Computed values

PtPbBi in P-62m, (10-10) surface, slab: large by learned potential, on a structure that it relaxed and DFT didn't -> E_ads(O) from an ML potential on its own relaxed geometry without DFT relaxation 0.75 eV, OH adsorption energy from a machine learning potential (structure relaxed with that potential, not DFT) 0.14 eV, adsorption energy difference (O minus OH) from a machine-learning interatomic potential at its own optimized geometry without DFT reoptimization 0.61 eV